r2SCAN+rVV10 predicts that the etch step (*O)2SiF2 + HF(g) + HF(g) → (*O)SiF3 + *OH + HF(g) (HF breaking the Si-O back bond, with a second HF as the proton's relay) on amorphous SiO2 slab with an areal density of 4.1 OH per nm² (Si site, starting bonds (Å): F 1.58, F 1.58, O 1.59, O 1.61, cell 1.45 nm²) (remark: this method missed its lab check on barriers; one patch of a glass that a learned potential made; one site of one small amorphous model; the reference surface relaxed to a lower form; the surface is metastable, as it has a lower form) has an activation barrier (from the adsorbed state) of 0.77 eV, a transition-state energy (relative to the separated reactants) of -0.36 eV and a reverse barrier (from the adsorbed products) of 0.70 eV.
rev-vdW-DF2//r2SCAN+rVV10 predicts that the reaction Hf(NMe2)4 → Hf(NMe2)3* + NMe2* (with further changes of bonds; Hf(NMe2)4 = tetrakis(dimethylamido)hafnium) on hydroxylated wurtzite ZnO(0001), with 5.6 bridging OH per nm² (1.08 nm² cell) (remark: r2SCAN+rVV10 missed its lab check on barriers; crowded by its periodic images; includes a rearrangement of the surface; the polar slab has an unscreened field; the saddle may be that of another motion) has an activation barrier (from the adsorbed state) of 0.35 eV.
ωB97M-V//r2SCAN+rVV10 gives the reaction SiMe2Cl2 → SiMe2Cl* + Cl* (SiMe2Cl2 = dichlorodimethylsilane) on amorphous Al2O3 with 7.2 OH per nm² (1.11 nm² cell) (remark: r2SCAN+rVV10 missed its lab check on barriers; a lower path may exist; one patch of a glass that a learned potential made; the slab has a lower form) an activation barrier (from the adsorbed state) of 1.22 eV and a transition-state energy (relative to the separated reactants) of 0.27 eV.
RPBE//r2SCAN+rVV10 predicts that the reaction Cl* + H* → HCl(g) (recombinative desorption) at two neighbouring rebonded atoms at a step's foot (Si-Cl and Si-H) on rebonded SB step model of otherwise clean Si(001)-(2 × 1) (surface supercell of 4.73 nm²) (remark: r2SCAN+rVV10 missed its lab check on barriers; a structure isn't fully relaxed; no saddle was found; other bonds change too; the steps were kept buckled, though a level form with spins is lower in some methods) has an activation barrier of 2.52 eV.
r2SCAN+rVV10 gives the reaction N-H* + Si2H6 → N-SiH3* + SiH4 on amorphous Si2N2O with 1.7 NH2, 3.4 OH and 3.4 NH per nm² (1.18 nm² cell) (remark: this method missed its lab check on barriers; its edge-sharing tetrahedra may be unusually reactive; one patch of a glass that a learned potential made; the slab has a lower form) an activation barrier (from the adsorbed state) of 1.77 eV and a transition-state energy (relative to the separated reactants) of 1.30 eV.
rev-vdW-DF2//r2SCAN+rVV10 predicts that the reaction SiH3* → SiH2* + H* (decomposition of an adsorbed fragment; the group's H moves to a surface Si atom that is three or more bonds from its site, and its Si atom bonds to a surface Si atom that is two bonds from its site) at the two atoms of one dimer (Ge-SiH3 and Ge-H) on Si(001)-(2×1), bare except at the reaction site (surface supercell of 2.36 nm²) (remark: r2SCAN+rVV10 missed its lab check on barriers; a bare dimer is flat rather than buckled in some state; a lower path may exist; a spin crossing wasn't calculated) has an activation barrier of 0.98 eV and a reverse barrier of 1.37 eV.
r2SCAN+rVV10 predicts that the reaction BH2* → BH* + H* (decomposition of an adsorbed fragment; the group's H moves to a surface Ge atom that is two bonds from its site, and its B atom bonds to a surface Ge atom that is bonded to its site) at the two atoms of one dimer (Ge-BH2 and Ge-H) on otherwise clean Ge(001) surface in its 2×1 reconstruction under −3.0% in-plane strain (surface supercell of 2.41 nm²) (remark: this method missed its lab check on barriers; the surface rearranged as it relaxed) has an activation barrier of 1.63 eV and a reverse barrier of 1.07 eV.
optB88-vdW//r2SCAN+rVV10 predicts that the reaction MoO2Cl* + H2 → MoHOCl(OH)* on amorphous TiO2 with 4.1 OH per nm² plus the O-MoO2Cl* groups left by O-H* + MoO2Cl2 → O-MoO2Cl* + HCl (supercell area of 1.46 nm²) (remark: not checked against measurements; one patch of a glass that a learned potential made; the precursor's own reaction is doubtful) has an activation barrier (from the adsorbed state) of 1.62 eV, a transition-state energy (relative to the separated reactants) of 1.56 eV and a reaction energy (from the separated reactants to the adsorbed products) of 0.24 eV.
rev-vdW-DF2//r2SCAN+rVV10 predicts that the reaction OMe* → H2C=O* + H* (ligand's decomposition on a metal; following MeOH → OMe* + H) on bare Mo(110) (1.12 nm² cell) has an activation barrier of 0.88 eV and a reverse barrier of 0.68 eV.
RPBE//r2SCAN+rVV10 gives the reaction O-GaEt2* + H2O → O-GaEt(OH)* + C2H6 (co-reactant's ligand exchange; following O-H* + GaEt3 → O-GaEt2* + C2H6; the grafted Ga is bonded to one O and one OH of the surface) on hydroxylated β-Ga2O3(010) with a terminal-OH coverage of 5.8 per nm² and a bridging-OH coverage of 5.8 per nm² (surface supercell of 1.37 nm²) (remark: r2SCAN+rVV10 missed its lab check on barriers; a higher saddle may lie on the way; a lower path may exist; the barrier may be largely the molecule's release from another site) an activation barrier (from the adsorbed state) of 1.05 eV, a transition-state energy (relative to the separated reactants) of 0.90 eV and a reverse barrier (from the adsorbed products) of 2.20 eV.
optB88-vdW//r2SCAN+rVV10 gives the reaction Mo(MeCp)(CO)2(NO) → Mo(MeCp)(CO)(NO)* + CO (Mo(MeCp)(CO)2(NO) = dicarbonyl(methylcyclopentadienyl)(nitrosyl)molybdenum) on hydroxylated (-111) surface of monoclinic ZrO2, with 4.5 bridging OH groups per nm² (supercell area of 1.33 nm²) (remark: r2SCAN+rVV10 missed its lab check on barriers; a lower path may exist) an activation barrier (from the adsorbed state) of 0.97 eV and a transition-state energy (relative to the separated reactants) of -0.11 eV.
ωB97M-V//r2SCAN+rVV10 gives the reaction N-H* + Ru(tmm)(CO)3 → N-Ru(CO)3(tmm·H)* (Ru(tmm)(CO)3 = tricarbonyl(trimethylenemethane)ruthenium) on amorphous Si3N4 with 4.3 F and 4.3 NH per nm² (1.16 nm² cell) (remark: r2SCAN+rVV10 missed its lab check on barriers; its edge-sharing tetrahedra may be unusually reactive; one patch of a glass that a learned potential made; the saddle may be that of another motion; the slab has a lower form) an activation barrier (from the adsorbed state) of 1.67 eV and a transition-state energy (relative to the separated reactants) of 0.94 eV.